First-principles data

4H-SiC (space group P63mc), Ti on Si's site next to interstitial H, on the quasi-cubic site of Si, net spin 0 μB at charge +1 and 1 μB at charge 0 | DFT-HSE06 (remark: one charge is never the lowest (negative U); such values missed their lab check) | relaxation energy in charge state +1, from the equilibrium geometry of charge state 0 0.68 eV | Huang–Rhys factor S for relaxation in charge state +1 from the geometry of charge state 0 17 | ħΩ (charge +1, +1/0 configuration coordinate) 36 meV | relaxation energy in charge state 0, from the equilibrium geometry of charge state +1 0.62 eV | Huang–Rhys factor S for relaxation in charge state 0 from the geometry of charge state +1 19 | ħΩ (charge 0, +1/0 configuration coordinate) 29 meV
rutile GeO2 (space group P42/mnm), interstitial Pt, with the pure elements as reservoirs | DFT-HSE06 (remark: a lower state may be missing; a hybrid suits this metal reservoir poorly; not checked against measurements) | E_form (E_F at midgap) 6.38 eV | favored charge state for the Fermi level at the gap center 2 e | formation energy at the VBM for charge state +4 -0.69 eV | formation energy at the VBM for charge state +2 2.60 eV | formation energy at the VBM for charge state +1 5.54 eV | formation energy at the VBM for charge state 0 8.89 eV
cubic Y2O3 (space group Ia-3), Ca on Y's site next to interstitial H, charge 0, C1 symmetry, atom: the defect's H, with 1 O, 2 Y and 1 Ca as neighbours | DFT-r2SCAN | on-site force constant along the stiffest axis (all other atoms fixed) 41.0 eV/Å² | on-site force constant along the intermediate principal axis (all other atoms fixed) 3.13 eV/Å² | on-site force constant along the softest direction (all other atoms fixed) 1.97 eV/Å² | E_ZP(H) − E_ZP(D) in the harmonic approximation 88 meV
HfSiO4 (space group No. 141), interstitial Mn (Mn_i) | r2SCAN with HSE06 band edges (remark: a lower state may be missing; less sure for a partly filled d or f shell; the host's gap may be too narrow) | charge-state transition level (+/2+) referenced to the VBM 4.15 eV | charge-state transition level (+/2+) under the CBM 3.09 eV